DFT results

monoclinic V₄C₂N (C2, no. 5)
functional: r²SCAN
volume per atom: 9.8 Å³ per atom

orthorhombic CuSbSeBr₂ (Pnma, no. 62)
functional: HSE06+D3
theoretical bandgap: 1.26 eV

tetragonal radium praseodymium tungsten oxide Ra₉Pr₄W₁₁O₄₈ (P-4, no. 81)
functional: r²SCAN
volume per atom: 17.0 Å³ per atom

tetragonal Hf-Ta-Ir compound HfTaIr (P4/nmm, no. 129)
functional: PBE
mass per unit volume: 16.24 g/cc
signed distance to the hull of all other phases (positive above): 234 meV per atom
cohesive energy E_c: 7.72 eV per atom
density of states at the Fermi level: 1.32 per eV per atom